{"compound": "Ba₃O₄", "space_group": "No. 186", "method": "hybrid DFT (HSE06)", "theoretical energy band gap [eV]": 3.49}
{"compound": "RhSiSe3", "space_group": "R-3", "method": "r2SCAN+rVV10", "density [g/cm^3]": 5.75, "formation energy with respect to competing phases [meV atom⁻¹]": 51, "atomisation energy per atom [eV/atom]": 4.25}